Task: estimate the r2SCAN+rVV10 result for the (011̄5) surface plane of Sr₂Mg₂Sb₂Te (space group No. 166).
Answer: surface energy per unit area 0.5 J m-2

Task: estimate the r2SCAN result for the (101) surface plane of YBiO (space group No. 129).
Answer: surface energy per unit area 0.5 J m-2

Q: What does r2SCAN give for the (001) surface plane of LiAg₃Ta₄O₁₂ (space group No. 6)?
A: The surface energy per unit area is 1.1 J m-2.

Task: estimate the r2SCAN+rVV10 result for the (001) surface plane of Pb₂MgZn₇Sn₂O₈ (space group No. 1).
Answer: surface energy per unit area 0.4 J m-2

Task: estimate the r2SCAN+rVV10 result for the (0001) surface plane of ZnSnP₂ (space group No. 166).
Answer: surface energy per unit area 0.2 J m-2

Task: estimate the r2SCAN result for the (0001) surface plane of Y₃Pt₈Al₁₉ (space group No. 194).
Answer: surface energy per unit area 1.4 J m-2

Q: What does r2SCAN give for the (221) surface plane of L12 LaSn₃ (space group No. 221)?
A: The surface energy per unit area is 0.6 J m-2.

Q: What does r2SCAN give for the (001) surface plane of ZnAlAsTe (space group No. 113)?
A: The surface energy per unit area is 0.5 J m-2.

Task: estimate the r2SCAN result for the (0001) surface plane of CaO (space group No. 194).
Answer: surface energy per unit area 0.7 J m-2
As measured, CaO (Fm-3m) has a mean surface energy of 1.31 J/m² (296 K, total surface energy, heat of solution).

Task: estimate the r2SCAN+rVV10 result for the (100) surface plane of MoTeSe (space group No. 12).
Answer: surface energy per unit area 0.2 J m-2

Q: What does r2SCAN give for the (13̄2) surface plane of Hf₂Ta₄Rh₇Sb₆As (space group No. 1) (remark: may be polar)?
A: The surface energy per unit area is 1.8 J m-2.

Q: What does r2SCAN+U give for the (111) surface of Ge2MoO6 (space group P21/c)?
A: The surface energy per unit area is 1.2 J m-2.

Task: estimate the r2SCAN result for the (001) surface of NaLiGd2Si4N8 (space group Pca21) (remark: may be polar).
Answer: surface energy per unit area 2.1 J m-2

Task: estimate the r2SCAN+rVV10 result for the (0001) surface plane of NiSnP₂S₆ (space group No. 146).
Answer: surface energy per unit area 0.1 J m-2

Q: What does r2SCAN+U+rVV10 give for the (105) surface plane of T′-phase Pr₂CuO₄ (remark: may be polar)?
A: The surface energy per unit area is 1.4 J m-2.

Q: What does r2SCAN+rVV10 give for the (0001) surface plane of CuGe₂SiSbTe (space group No. 156)?
A: The surface energy per unit area is 0.5 J m-2.

Task: estimate the r2SCAN result for the (100) surface plane of Ba₃HgSnSe₂S₂F₄ (space group No. 20).
Answer: surface energy per unit area 0.2 J m-2

Q: What does r2SCAN+rVV10 give for the (001) surface plane of TlBaBiTeO₆ (space group No. 129)?
A: The surface energy per unit area is 0.7 J m-2.

Q: What does r2SCAN give for the (230) surface plane of ZnBe₃Te₄ (space group No. 31)?
A: The surface energy per unit area is 0.3 J m-2.

Q: What does r2SCAN+rVV10 give for the (111) surface of Fe2TaGa (space group Fm-3m) (no spin) (remark: may be polar)?
A: The surface energy per unit area is 3.9 J m-2.

Task: estimate the r2SCAN result for the (0001) surface plane of ilmenite CdSnO₃ (space group No. 148).
Answer: surface energy per unit area 0.7 J m-2

Task: estimate the PBEsol result for the (001) surface plane of MgTi₂O₄ (space group No. 63).
Answer: surface energy per unit area 1.2 J m-2

Task: estimate the r2SCAN result for the (120) surface plane of Hg₈Cd₇PdO₁₆ (space group No. 2).
Answer: surface energy per unit area 0.5 J m-2

Q: What does r2SCAN+rVV10 give for the (001) surface of Ba2PdHO2 (space group Immm)?
A: The surface energy per unit area is 0.7 J m-2.